[OFR2] LiLaGe2 (lithium lanthanum germanide) (No. 62): density of states within about 0.4 eV of the Fermi level = 0.277 states/eV per atom
[optB88-vdW] Mg3Pt12Ag (P4/mmm): density of states within about 0.4 eV of the Fermi level = 0.773 states/eV per atom
[vdW-DF2] Y6IrO12 (yttrium iridium oxide) (No. 148): largest spin moment on one atom = 1.574 μB
[PET-MAD-S 1.6 (machine-learned potential)] ordered Si1.5Ge0.5C (No. 31): shear modulus (Hill average) = 109.8 GPa, Young's modulus (Hill average) = 265.7 GPa, Poisson's ratio (Hill average) = 0.209, longitudinal speed of sound in a polycrystal = 8.799 km/s, transverse speed of sound in a polycrystal = 5.335 km/s, elastic Debye temperature = 747.0 K
[vdW-DF3-opt2] SrOs2O6 (strontium osmium oxide) (No. 162), (10-11) facet, 13.6-Å-thick slab (remark: doubtful: it includes the strain energy of another functional's geometry): surface energy = 0.9 J/m2
[BEEF-vdW] orthorhombic CuGeO3, Al substituting for Cu, 1 out of 8 (remark: not the ground state; doubtful): net spin moment of the cell = 4.001 μB, largest spin moment on one atom = 0.594 μB
[rev-vdW-DF2] Al (No. 139) (remark: doubtful): density of states within about 0.4 eV of the Fermi level = 0.374 states/eV per atom
[r²SCAN] intermetallic Fe3Pt5 (No. 15): lattice constant a = 10.48 Å, lattice constant b = 9.510 Å, lattice constant c = 5.190 Å
[LDA] InTeS (No. 63), (010) facet, 13.8-Å-thick slab: calculated band gap = 0.0 eV
[LDA] Cu2MoCl6 (copper molybdenum chloride), two-dimensional structure: work function = 5.9 eV
[PBEsol] In6P2As3Sb (P2/m): bulk modulus = 71 GPa
[LDA] MgB4 (magnesium boride) (No. 62), Ta substituting for Mg, 1 out of 8 (remark: doubtful: it includes the strain energy of another functional's geometry): substitution energy = 2.6 eV
[r²SCAN] BaRhTeO6 (P312), (11-20) surface, 5.2 Å film: ionization energy = 5.7 eV
[PBEsol] La2YScO6 (lanthanum yttrium scandium oxide) (No. 146), Ba substituting for La (site 2 of 2), 1 out of 6: net spin moment of the cell = 0.975 μB, largest spin moment on one atom = 0.144 μB
[PBEsol] Ba2TiSe4 (barium titanium selenide) (No. 139), (100) facet, 4.9-Å-thick slab: surface energy = 0.3 J/m2
[BEEF-vdW] ordered Hf0.5Zr0.5Ga (No. 9), Si substituting for Ga (next to 2 Ga, 3 Hf and 4 Zr), 1 out of 16: density of states within about 0.4 eV of the Fermi level = 0.570 states/eV per atom
[r²SCAN] RbMnO6I (P312), neutral Mn interstitial, 27-atom cell: net spin moment of the cell = 16 μB, largest spin moment on one atom = 4.524 μB
[r²SCAN+D3(BJ)-ATM] HgTeSe2, As substituting for Se in a sheet, 1 out of 24: substitution energy = 1.0 eV
[PET-OMat-S (machine-learned potential)] intermetallic LaYGa2 (No. 123), (110) facet, 10.2-Å-thick slab: surface energy = 0.8 J/m2
[SCAN+rVV10] SnMgSi2O6, two-dimensional structure (remark: doubtful): electron affinity = 0.7 eV
[M06-2X] Se8Te3O (C2): calculated band gap = 3.3 eV
[r²SCAN] intermetallic ScTi2Co3 (No. 123), (110) facet, 8.4-Å-thick slab (remark: doubtful): density of states within about 0.2 eV of the Fermi level = 0.655 states/eV per atom, spin polarisation near the Fermi level = -10.31 %, largest spin moment on one atom = 1.254 μB
[EAM (force field)] intermetallic Ti6CoCu5 (No. 12): shear modulus (Hill average) = 34.29 GPa, Young's modulus (Hill average) = 93.69 GPa, Poisson's ratio (Hill average) = 0.366, longitudinal speed of sound in a polycrystal = 5.080 km/s, transverse speed of sound in a polycrystal = 2.335 km/s, elastic Debye temperature = 320.4 K
[HSE06] TiCu2Ge (titanium copper germanide) (No. 123): density of states within about 0.4 eV of the Fermi level = 0.312 states/eV per atom, shear modulus (Hill average) = 56.53 GPa, Young's modulus (Hill average) = 148.2 GPa, elastic constant C11 = 193.8 GPa, elastic constant C12 = 150.4 GPa, elastic constant C13 = 88.42 GPa
[r²SCAN] WSnS4 (tungsten tin sulfide) (No. 8), Nb substituting for W, 1 out of 6: density of states within about 0.4 eV of the Fermi level = 0.305 states/eV per atom
[DD-RSH-CAM] ZrHfSSe3 (No. 156): calculated widest gap near the Fermi level = 1.001 eV, calculated gap between filled and empty levels = 1.001 eV
[HSE06] ordered AmAs0.25P0.75 (No. 221): calculated band gap = 0.0 eV
[r²SCAN+SOC] ZrTi3Pt4Si4 (Pm), neutral Pt vacancy (site 3 of 4), 24-atom cell, from the pure elements (remark: doubtful: it includes the strain energy of another functional's geometry): formation energy = 3.1 eV
[HSE06] intermetallic ZrCu2Zn (No. 225), neutral Zr-on-Zn antisite, calculated in a cell of 32 atoms: density of states within about 0.4 eV of the Fermi level = 0.392 states/eV per atom
[PBEsol] NiAl2O4 (nickel aluminum oxide) (No. 141), Si substituting for O, 1 out of 16: lattice constant c = 8.088 Å, mean distance from the doped site to its 4 nearest neighbours = 2.167 Å, change in volume per atom = 5.172 %
[r²SCAN+D3(BJ)-ATM+SOC] cubic TiS2, Ta substituting for Ti, 1 out of 16: substitution energy = 0.6 eV
[r²SCAN] intermetallic CrZn4 (No. 87), (110) facet, 12.6-Å-thick slab: density of states within about 0.2 eV of the Fermi level = 0.295 states/eV per atom, spin polarisation near the Fermi level = -14.37 %, largest spin moment on one atom = 3.684 μB